Simulation summary

Ta10Nb3 (P-1)
functional: r2SCAN meta-GGA
average QTAIM atomic volume of Ta: 18.3 Å^3
average QTAIM atomic volume of Nb: 17.2 Å^3

CaScRuO6 (P-31c), Ru-99 Moessbauer spectrometry
functional: r2SCAN meta-GGA
δ(Ru) relative to metallic Ru: 0.54 mm/s
Ru Mössbauer quadrupole coupling constant e²qQ: 0.23 mm/s
electric field gradient (EFG) V_zz at ruthenium nuclei: 3.01 ×10²¹ V/m²
quadrupole asymmetry parameter for ruthenium: 0.00

La2Pd5Zn2 (P4/mmm)
functional: r2SCAN meta-GGA
electron occupation of the 5d subshell per lanthanum atom: 2.2
centre of gravity of the occupied La 5d states with respect to the Fermi energy: -2.94 eV
electron occupation of the 4f subshell per lanthanum atom: 0.2
centre of gravity of the occupied La 4f states with respect to the Fermi energy: -2.36 eV
electron occupation of the 4d subshell per palladium atom: 9.3
centre of gravity of the occupied Pd 4d states with respect to the Fermi energy: -3.12 eV

Tl2PuS3 (P21/m)
functional: r²SCAN+rVV10
volume per atom: 27.4 Å³/atom

C10H14MnN8O2 (P-1)
functional: r²SCAN+rVV10
total magnetic moment per atom: 0.00 Bohr magnetons per atom

cerium(III) thioborate (Pna21)
functional: r²SCAN shifted to the HSE06 gap
photon energy hν at the 1 per micron onset of direct absorption: 3.34 eV
calculated absorption onset relative to the band gap: 0.01 eV
photon energy hν at the 10 per micron onset of direct absorption: 4.99 eV
direct-transition absorption coefficient α(589 nm): 0.00 per μm
ideal PCE at 0.5 μm absorber thickness (direct transitions only): 1.2 %

Ba2Pt3CuGa4 (P-4m2)
functional: r2SCAN meta-GGA
electric field gradient (EFG) V_zz at barium nuclei: -1.99 ×10²¹ V/m²
quadrupole asymmetry parameter for barium: 0.50
Ba quadrupolar coupling magnitude: 11.3 MHz
position of the highest-frequency peak in the barium NQR spectrum: 5.89 MHz
electric field gradient (EFG) V_zz at copper nuclei: 4.35 ×10²¹ V/m²
quadrupole asymmetry parameter for copper: 0.00

Sr4Pt2Al3 (C2/m)
functional: r2SCAN meta-GGA
ε′(633 nm): -7.2
optical dielectric constant (imaginary part, 633 nm): 11

Cs3HfF8 (I-42m)
functional: r2SCAN meta-GGA
volume per atom: 20.0 Å³/atom

PbIn2NpBr8 (P2/m)
functional: r²SCAN+U
Np local moment: 3.03 μB

Ag2Au2Ga3 (C2/m)
functional: r2SCAN meta-GGA
elastic constant C44: 30.0 GPa
elastic constant C55: 20.4 GPa
elastic constant C66: 17.0 GPa
elastic constant C15: 5.3 GPa
elastic constant C25: 5.9 GPa
elastic constant C35: 17.5 GPa

C10H10N2O8S2Zn (P-1)
functional: r²SCAN+rVV10
electron occupation of the 2p subshell per carbon atom: 2.7
VBM-referenced center of mass of the occupied C 2p partial DOS: -4.73 eV
electron occupation of the 2p subshell per oxygen atom: 4.9
VBM-referenced center of mass of the occupied O 2p partial DOS: -2.61 eV
electron occupation of the 3p subshell per sulfur atom: 1.2
VBM-referenced center of mass of the occupied S 3p partial DOS: -5.79 eV

Hf7As4 (C2/m)
functional: r2SCAN meta-GGA
bulk modulus: 145 GPa

AgIn6Ga3 (P21/c)
functional: r2SCAN meta-GGA
volume per atom: 23.4 Å³/atom

NaPTeO5 (P-1)
functional: r2SCAN meta-GGA
elastic constant C44: 35.7 GPa
elastic constant C55: 23.5 GPa
elastic constant C66: 31.4 GPa
elastic constant C14: -4.7 GPa
elastic constant C15: 17.5 GPa
elastic constant C16: -2.2 GPa

Cu3Si (Pm-3m)
functional: r2SCAN meta-GGA
elastic constant C11: 224 GPa
elastic constant C12: 134 GPa
elastic constant C44: 86.4 GPa

C11H14BCoF4 (Cc)
functional: r²SCAN + SOC
valence-band spin-splitting energy: 0.00 meV
spin-orbit-induced spin splitting in the conduction band: 0.00 meV

C14 Laves phase DyTc2
functional: r2SCAN meta-GGA
closest Tc–Tc contact distance: 2.60 Å
nearest-neighbour Dy–Tc distance: 3.14 Å

Ti4Mn2Zn3C3 (C2/c)
functional: r2SCAN meta-GGA
density of states at the Fermi level: 0.36 per eV per atom

Ca4Mg3Cu2 (C2/m)
functional: r2SCAN meta-GGA
unscreened plasma frequency: 3.94 eV
rms band velocity at the Fermi level: 5.09 ×10⁵ m/s
electrical resistivity times electron MFP: 17.4 ×10⁻¹⁶ Ω m²
smallest intraband plasma frequency: 3.32 eV
largest principal value of ω_p: 4.28 eV
ρλ product along the best axis: 15.2 ×10⁻¹⁶ Ω m²

Hf6CoSb2 (P-62m)
functional: r2SCAN meta-GGA
resistivity × MFP, worst axis: 66.2 ×10⁻¹⁶ Ω m²

BaPd2GaSn (P4/nmm)
functional: r2SCAN meta-GGA
optical reflectivity R at 450 nm: 45 %
optical reflectivity R at 550 nm: 70 %
optical reflectivity R at 633 nm: 68 %
optical reflectivity R at 650 nm: 67 %

Co2Ni8Zn (C2/m)
functional: r2SCAN meta-GGA
average QTAIM atomic volume of Co: 10.4 Å^3
average QTAIM atomic volume of Ni: 10.9 Å^3
average QTAIM atomic volume of Zn: 10.5 Å^3

Y11Ta5O28 (Pm)
functional: r2SCAN meta-GGA
electron density-of-states effective mass: 5.8 m₀
N_C (300 K): 3.5e+20 cm^-3
spacing of the two lowest CBs: 0.00 eV
hole effective mass m_p*: 2.8 m₀
m*_DOS,h: 3.6 m₀
valence-band effective DOS at 300 K: 1.7e+20 cm^-3